Calculated properties

compound  case  functional  remark  result
zinc blende GaN with Be on 4.17% of the cation sites and Hf on 4.17% of the cation sites  stress-free, one quasi-random Ga44Be2Hf2N48 cell  DFT (LDA)  not checked against measurements  a lattice parameter 4.456 angstrom
In-Gd co-doped wurtzite AlN with 8.33% In and 8.33% Gd on the cation sites  0 GPa, Al40In4Gd4N48 quasirandom supercell, single configuration  hybrid DFT (HSE06)  not checked against measurements  a lattice parameter 3.201 angstrom; unit-cell dimension along the c axis 5.101 angstrom
rock salt AlN with Sb on 4.17% of the cation sites  stress-free, one quasi-random Al46Sb2N48 cell  r2SCAN+rVV10  not checked against measurements  a lattice parameter 4.092 angstrom
V,N-codoped polar orthorhombic HfO2 (Pca2₁) with V on 12.5% of cation sites and N on 6.25% of anion sites  0 GPa, Hf28V4O60N4 quasirandom supercell, single configuration  hybrid DFT (HSE06)  not checked against measurements  a lattice parameter 5.332 angstrom; b-axis lattice constant 4.995 angstrom; unit-cell dimension along the c axis 5.062 angstrom